| formula | space group | system | method | remark | result |
|---|---|---|---|---|---|
| La2Y3Bi4Sb | Imm2 | - | vdW-DF-C09 | doubtful: it includes the strain energy of another functional's geometry | E_mix (ref. La5Bi4Sb and Y5Bi4Sb, both Immm) 18.53 meV per atom |
| Y2Pt4InGa3 | P-4m2 | Y_Ga (q = 0) (8-fold site), periodic cell with 30 atoms | r2SCAN+SOC | - | electronic DOS in a window of about ±0.4 eV centered on the Fermi energy 0.475 states/eV per atom |